An O atom (bonded to 2 In, 1 Ga and 1 Zn; 3.68 Å from the defect) at an O vacancy (charge 0; the missing O was bonded to 1 In, 1 Ga and 2 Zn; nearest metals Ga at 1.6 Å, Zn at 1.9 Å, Zn at 2.5 Å, In at 2.5 Å and Ga at 3.5 Å) in amorphous InGaZnO4 (cooled at 3 K/ps) was studied in DFT-r2SCAN (remark: such values missed their lab check; a learned potential made the glass), where its ¹⁷O quadrupolar coupling constant C_Q equals -3.14 MHz and its quadrupolar asymmetry parameter ηQ equals 0.84.
Within LAK on r2SCAN geometries, an O atom (bonded to 1 In, 1 Ga and 2 Zn; 2.96 Å from the defect) at interstitial H (charge -1; as H on metal; nearest metals Zn at 1.7 Å, Zn at 1.7 Å, In at 2.5 Å, Ga at 3.0 Å and Zn at 3.2 Å) in amorphous oxide with a metal composition of In:Ga:Zn = 2:1:1 (remark: such values missed their lab check; a learned potential made the glass; usually not the lowest form at this charge) is found to have a ¹⁷O quadrupolar coupling constant C_Q of 3.16 MHz.
Within DFT-r2SCAN, an O atom (bonded to 2 In and 1 Ga at 1.84 to 2.13 Å) in amorphous oxide with a metal composition of In:Ga:Zn = 4:2:3 (defect-free, melt-quenched sample 2) (remark: such values missed their lab check; a learned potential made the glass) is found to have a ¹⁷O quadrupolar coupling constant C_Q of 4.75 MHz and a quadrupolar asymmetry parameter ηQ of 0.79.